At the r2SCAN+D3(BJ) level, a sheet of TiSnTaS6 (Cm) (2 layers) shows an average nearest-neighbor distance of 2.450 Å, a thickness between the outermost atoms of 8.710 Å and a mean spacing of neighbouring layers of 5.820 Å.

At the LDA level, I substituting for Se (site 2 of 4) in 4Hc-TaSe2 (P63mc) (1 in 24) (remark: doubtful: it includes the strain energy of another functional's geometry) shows a ΔE_sub of -0.20 eV.

According to r2SCAN, the (100) surface of Zn2SiO4 (I-42m) (7.1 Å film) has an average nearest-neighbor distance of 1.700 Å, a slab thickness between the outermost nuclei of 6.698 Å and a shortest interatomic distance of 1.596 Å.

At the HSEsol level, a Ga-on-Si substitution (Ga_{Si}) in Heusler MnCo₂Si (Fm-3m) (1/8 substitution) shows an electronic density of states near the Fermi level (within about 0.4 eV) of 0.321 states/eV per atom, a spin polarization around the Fermi energy of 15.35 %, a total magnetization of the cell of 39.98 μB and a maximum local spin moment of 3.459 μB.

According to HSE06, a Fe-on-Cu substitution (Fe_{Cu}) in orthorhombic Hf₄PdCu intermetallic (Cmmm) (1/6 substitution) has an electronic density of states near the Fermi level (within about 0.4 eV) of 0.523 states/eV per atom.

According to HSE06, a Hg-on-Al substitution (Hg_{Al}) in cubic VNi₂Al intermetallic (Fm-3m) (1/8 substitution) has an electronic density of states near the Fermi level (within about 0.4 eV) of 0.551 states/eV per atom.

According to optB88-vdW, Al substituting for Ni in NiCr2O4 (I41/amd) (1 in 4) has an electronic density of states near the Fermi level (within about 0.4 eV) of 0.785 states/eV per atom, a spin polarization around the Fermi energy of 5.15 %, a total magnetization of the cell of 25.05 μB and a maximum local spin moment of 2.732 μB.

According to HSE06, a (100) slab of tetragonal AgCu intermetallic (P4/nmm) (8.5 Å thick layer) has a calculated band gap Eg of 0.00 eV.

At the r2SCAN level, a two-dimensional structure of monoclinic Hf₂TaSe₄Te₂ (C2/m) (1 monolayer) shows an electronic density of states near the Fermi level (within about 0.2 eV) of 0.358 states/eV per atom.

According to r2SCAN, a (110) slab of cubic RhPdAgIn intermetallic (F-43m) (6.7 Å thick layer) has an electronic density of states near the Fermi level (within about 0.2 eV) of 0.482 states/eV per atom.

At the PBEsol level, orthorhombic calcium cobalt ruthenium phosphide CaCoRuP₂ (F222) shows a cell length a of 5.466 Å, a lattice constant b of 5.469 Å, a length of lattice vector c of 9.779 Å, a mass per unit volume of 5.954 g/cm3, an average nearest-neighbor distance of 2.422 Å and a mean separation ⟨d⟩ between cobalt and its 4 closest neighbors of 2.276 Å.

At the PBEsol level, tetragonal NbMo₃ intermetallic (P4/mmm) shows an electronic density of states near the Fermi level (within about 0.4 eV) of 0.542 states/eV per atom.

At the GAM level, rhombohedral ordered In₀.₅Ga₀.₅F₃(11-20) surface (R-3) (7.8 Å thick layer) (remark: doubtful: it includes the strain energy of another functional's geometry) shows a γ_surf of 0.71 J m⁻².

According to r2SCAN+SOC, a K-on-Ba substitution (K_{Ba}) in cubic perovskite BaMoO₃ (x_K = 25%) has an electronic density of states near the Fermi level (within about 0.4 eV) of 0.367 states/eV per atom.

At the HSE06 level, a neutral Co vacancy (12-fold site) in Co6ZrSi4 (P-6m2) (33-atom cell, from the pure elements) (remark: doubtful: it includes the strain energy of another functional's geometry) shows a defect formation energy of 1.00 eV.

According to r2SCAN, orthorhombic Hf₆MnZn₅ intermetallic (Immm) has a volume per atom of 17.3 Å^3/atom.